Calculated properties

WC predicts that rhombohedral TaSiC₂ (R3m) (remark: doubtful: it includes the strain energy of another functional's geometry) has an E_form of 0.05 eV atom⁻¹.
PET-OMAD-S (machine-learned potential) gives monoclinic Tl₂Bi₂TeSe₃ (Cm) an E_form of -0.38 eV atom⁻¹.